{"formula": "ordered MgS0.125Se0.5Te0.375", "sg": "No. 156", "xc": "DFT-PBE", "enthalpy of formation [eV/atom]": -1.11}
{"formula": "ordered Sc0.5Al0.5N", "sg": "No. 187", "xc": "PET-MAD-S 1.6+D3(BJ) (machine-learned potential)", "enthalpy of formation [eV/atom]": -1.72}
{"formula": "NbSiCSn", "sg": "No. 160", "xc": "r2SCAN+rVV10", "enthalpy of formation [eV/atom]": 0.53}
{"formula": "Sc2Sb2SeTe5", "sg": "Cm", "xc": "DFT (LDA)", "remark": "doubtful: it includes the strain energy of another functional's geometry", "enthalpy of formation [eV/atom]": -0.61}
{"formula": "HfTiSi2O8", "sg": "I-4m2", "xc": "MS2", "enthalpy of formation [eV/atom]": -3.15}
{"formula": "ordered Cd0.75Zn0.25Te", "sg": "No. 65", "xc": "DFT-PBEsol", "enthalpy of formation [eV/atom]": -0.22}
{"formula": "In12P6As3BiSb2", "sg": "No. 1", "xc": "DFT-PBEsol", "enthalpy of formation [eV/atom]": -0.12}
{"formula": "ReLi2Cl6", "sg": "R-3", "xc": "rSCAN", "remark": "not the ground state; doubtful: it includes the strain energy of another functional's geometry", "enthalpy of formation [eV/atom]": -1.37}
{"formula": "Ba2LaTaO6", "sg": "No. 25", "xc": "SCAN", "remark": "doubtful: it includes the strain energy of another functional's geometry", "enthalpy of formation [eV/atom]": -3.31}
{"formula": "B2CS", "sg": "P3m1", "xc": "LAK", "remark": "doubtful: it includes the strain energy of another functional's geometry", "enthalpy of formation [eV/atom]": -0.08}
{"formula": "In3AsSb2", "sg": "I-4m2", "xc": "DFT-PBE", "enthalpy of formation [eV/atom]": -0.15}
{"formula": "HgSnNP", "sg": "No. 187", "xc": "PET-MAD-S 1.6 (machine-learned potential)", "remark": "doubtful: it includes the strain energy of another functional's geometry", "enthalpy of formation [eV/atom]": 1.34}
{"formula": "AuNiIn8", "sg": "No. 21", "xc": "MACE-MPA-0 (machine-learned potential)", "enthalpy of formation [eV/atom]": -0.08}
{"formula": "Ga2Al3P3As2", "sg": "Cm", "xc": "SevenNet-0 (machine-learned potential)", "enthalpy of formation [eV/atom]": -0.52}
{"formula": "SiPb", "sg": "No. 186", "xc": "vdW-DF", "enthalpy of formation [eV/atom]": 0.48}
{"formula": "ordered InGa0.5Al0.5S3", "sg": "No. 146", "case": "R3-type order, 50% pairs of dissimilar atoms", "xc": "r2SCAN+rVV10", "remark": "doubtful: it includes the strain energy of another functional's geometry", "enthalpy of formation [eV/atom]": -0.90}
{"formula": "PbBi2SnO6", "sg": "No. 123", "xc": "DFT (LDA)", "remark": "doubtful: it includes the strain energy of another functional's geometry", "enthalpy of formation [eV/atom]": -1.11}
{"formula": "MoZr5N6", "sg": "No. 187", "xc": "DFT-r2SCAN", "enthalpy of formation [eV/atom]": -1.62}
{"formula": "BiScO3", "sg": "No. 221", "xc": "DFT-PBE", "enthalpy of formation [eV/atom]": -2.04}
{"formula": "Ca3PBi", "sg": "P-6m2", "xc": "DFT-PBE", "enthalpy of formation [eV/atom]": -0.79}
{"formula": "Se2MoO9", "sg": "Cmmm", "xc": "rSCAN", "remark": "doubtful: it includes the strain energy of another functional's geometry", "enthalpy of formation [eV/atom]": -0.73}
{"formula": "Ru2Ni", "sg": "No. 225", "xc": "MACE-MPA-0 (machine-learned potential)", "enthalpy of formation [eV/atom]": 0.72}
{"formula": "TiMoN2", "sg": "No. 194", "xc": "DFT-PBE", "enthalpy of formation [eV/atom]": -0.93}
{"formula": "ordered Cd0.5Hg0.5Se", "sg": "No. 160", "xc": "DFT-PBE", "enthalpy of formation [eV/atom]": -0.42}